Calculated properties

Calculations on RuCoSi in P4/nmm, No. 129 ((001)-plane biaxial strain: +1.5%) with r2SCAN yield a density of states within about 0.2 eV of the Fermi level of 0.751 states/eV per atom, a spin polarisation near the Fermi level of 7.59 % and a largest spin moment on one atom of 0.928 μB.